Simulation summary

With r²SCAN, we obtain for Ba2Sr2Au3 [Cmcm] a magnetization M of 0.00 μ_B/atom.

With r2SCAN+U, with HSE06's ε∞, we obtain for MnWO4 [P2/c] a static relative permittivity of 15.1. In experiments on MnWO4 (P2/c), the static permittivity is 16.5 (298 K, component 33, at 5 to 500 kHz).

With r²SCAN, we obtain for Li3MnO3 [P4_2/mnm] a volume of 9.8 Å³ per atom.

Calculations on MoGe63 [P-43m] with r²SCAN yield a G-modulus of 52 GPa and a Young's modulus of 126 GPa.

With r²SCAN, we obtain for the (111) surface of Ag5Hg4P8Cl5 [C2/m] (remark: may be polar) a surface energy per unit area of 0.55 J/m^2.

With r²SCAN, we obtain for Hf2Pt3Zn [P4mm] a formation enthalpy of -1.05 eV per atom.

With RPBE, we obtain for the ScNiGa5(112) surface [P4/mmm] (remark: relaxed again to a volume 8% larger than its try's) an energy of oxygen adsorption with the revised Perdew–Burke–Ernzerhof (RPBE) functional of -0.61 eV, an energy of adsorption of CO (GGA-RPBE) of -1.12 eV and a RPBE adsorption energy of O relative to that of CO of 0.51 eV.

Calculations on the HfNi4Au(100) surface [F-43m] (without spin polarization) with PBEsol yield a surface energy per unit area of 2.54 J/m^2.